Ca2MgN2 (space group I4/mmm) / r²SCAN / magnetic moment: 0.0 μB/atom
La2Hg6Cd8Zn3 (space group R-3m, no. 166) / r²SCAN / magnetic moment: 0.0 μB/atom
ZrGeTe3Se (space group Pnma, no. 62) / r²SCAN+rVV10 / magnetic moment: 0.0 μB/atom
Rb2Au3Zn3 (space group P3m1, no. 156) / r²SCAN+rVV10 / magnetic moment: 0.0 μB/atom
LaRhIr2Ga2 (space group Cmmm, no. 65) / r²SCAN / magnetic moment: 0.0 μB/atom
CrF6 (space group R-3, no. 148) / r²SCAN+rVV10 / magnetic moment: 0.0 μB/atom
CaAl2Te4 (space group I-4, no. 82) / r²SCAN+rVV10 / magnetic moment: 0.0 μB/atom
CaLuC4 (space group C2/m, no. 12) / r²SCAN / magnetic moment: 0.0 μB/atom